| Crystal | Space group | System | Theory | Remark | Result |
|---|---|---|---|---|---|
| free-electron attachment to vapor-phase AlCl2(OH2) releasing one chlorine atom and leaving AlCl(OH2)⁻ as a loosely bound adduct of its fragments | - | - | r2SCAN-D4//ωB97X-D3(BJ) | not checked against measurements | thermochemical threshold at 0 K 3.44 eV |
| quartz (silicon dioxide) | No. 154 | S replacing O adjacent to Ga replacing Si, q = -1 | DFT-r2SCAN | such values missed their lab check | initial-state O 1s core-level binding energy shift relative to the pristine crystal for an atom 2.3 Å from the defect center -1.95 eV; initial-state O 1s core-level binding energy shift relative to the pristine crystal for an atom 2.4 Å from the defect center -1.87 eV; initial-state O 1s core-level binding energy shift relative to the pristine crystal for an atom 2.5 Å from the defect center -1.76 eV; initial-state Si 2p core-level binding energy shift relative to the pristine crystal for an atom 2.6 Å from the defect center -1.01 eV; initial-state O 1s core-level binding energy shift relative to the pristine crystal for an atom 3.1 Å from the defect center -0.88 eV; initial-state Si 2p core-level binding energy shift relative to the pristine crystal for an atom 3.2 Å from the defect center -1.26 eV |
| hcp ruthenium metal | No. 194 | Nb–vacancy pair moving on the Ru sublattice, path: the lowest for long-range travel | RPBE | a rival form or path lies close; the same calculation in PBEsol missed its lab check | migration volume ΔV_m = ∂E_m/∂P 3.1 Å3; dE_m/dε for in-plane biaxial strain, (001) plane (ε > 0 in tension) -70 meV/%; lowest (signed) strain coefficient of the migration energy among orientations, under uniaxial tension along [100] -62 meV/%; maximum strain derivative of the migration barrier over orientations, uniaxial stress along [100] (tensile strain positive) 27 meV/% |
| amorphous InGaZnO4 with 6.9 OH per nm² | - | Zn atom (bonded to 2 C, and to O of the surface) of intact adsorbed ZnMe2, coverage 0.86 per nm² | r2SCAN+rVV10 | one small patch, and a learned potential made the glass; the surface is metastable, as it has a lower form | smallest bond length d(Zn–C) 1.95 Å; longest Zn-C bond distance 1.97 Å; adsorbate–surface Zn–O bond length 2.12 Å; z coordinate relative to the highest non-hydrogen atom of the slab without adsorbate 0.3 Å |
| wurtzite-type ZnO containing Y at 8.33% of cation sites and charge-balancing cation vacancies at 4.17% of cation sites | - | stress-free, Zn42Y4O48 SQS supercell, one configuration | DFT (LDA) | not checked against measurements | basal-plane static dielectric constant at fixed strain 11.53; ε_zz (static, z ∥ c) at constant strain 12.04 |
| gaseous IrClBr | - | name: bromochloroiridium | ωB97M-V//ωB97X-D3(BJ) | not checked against measurements; a ground state's spin is unsure | adiabatic ionisation potential (AIP) 9.91 eV |
| aqueous equilibrium [Ce(H2O)9]⁴⁺ + NH3 ⇌ [Ce(NH3)(H2O)8]⁴⁺ + H2O | - | - | PBE0-D3(BJ)/SMD//B3LYP-D4 with no outer waters | the same calculation in ωB97M-V/SMD missed its lab check; the method's mean absolute error on like measurements is 8.8 log units | log K for binding at 25 °C 3.7 |
| reaction SiClN(C(CH3)(NCH3))(CH3)* → Me-amd* + SiCl* on Sc/Si-terminated ScSi(010) (axes c < a < b) | - | Me-amd: N,N'-dimethylacetamidinate | harmonic transition-state theory on optB88-vdW//rev-vdW-DF2 | the same calculation in rev-vdW-DF2 missed its lab check on barriers; the program warned about an electronic state; a bond is so stretched that an adsorbate may be little more than its pieces; the barrier may be far too high, as the path may not begin at the reactant's lowest pose; no saddle was found on the path; further bonds break past the saddle | log10 of the reverse rate constant in s⁻¹ at 300 °C, per site at unit coverages -3.6 |
| Ti2PbC | P63/mmc | - | DFT-HSE06 | not checked against measurements | ρλ along the a axis at constant λ 9.52 ×10⁻¹⁶ Ω m²; resistivity–mean free path product for transport along c, constant-λ approximation 36.2 ×10⁻¹⁶ Ω m²; orientation-averaged ρ₀λ figure of merit in the constant-mean-free-path approximation 12.6 ×10⁻¹⁶ Ω m² |
| gaseous AlH2Et | - | name: ethyldihydridoaluminium | CCSD(T)//ωB97X-D3(BJ) | - | vertical IE 9.95 eV; adiabatic ionisation potential (AIP) 8.96 eV |
| C6* (chain) → CCCCC* + C* on Mo(321) | - | chain-C6: a chain of bare carbon atoms | optB88-vdW//rev-vdW-DF2 | not checked against measurements | ΔE_rxn (species adsorbed separately) -0.33 eV |
| hydrogenated amorphous silicon carbonitride (SiCN:H) with 21% H (modelled as Si46N32C26H28) | - | reaction Si-H + HF → Si-F + H2 of one molecule with one Si-H bond, at one 1.47 Å bond picked for a low transition state, with the attacked Si bonded to 1 H, 2 N and 1 C, and the leaving H to 1 Si, at the transition state | r2SCAN+rVV10 | the glass is a bond-switching model; other bonds change too; the highest of 3 saddles; the H passes by way of another atom; a higher saddle may lie on the way | Bader charge on Si at the site of attack 2.86 e; Bader charge on the leaving H atom -0.45 e; Bader charge of the fluorine from the molecule -0.82 e; net atomic charge of the transferred H from Bader analysis 0.39 e |